Computed values

When the tungsten–lanthanum complex (W_Hf–La_Hf) in monoclinic hafnium(IV) oxide (space group P21/c) (q = 0, S = 1/2, approximately C1 symmetry) is calculated with r2SCAN on HSE06 geometries, the net spin on all the Hf atoms is 0.04 electrons, the net spin on all the La atoms is 0.00 electrons, the net spin on all the O atoms is 0.23 electrons and the net spin on all the W atoms is 0.72 electrons.